Simulation summary

PBEsol+DMFT predicts that a (10-11)-oriented Ga2Fe3 surface (No. 166) (8.3 Å thick) has a calculated band gap of 0.00 eV.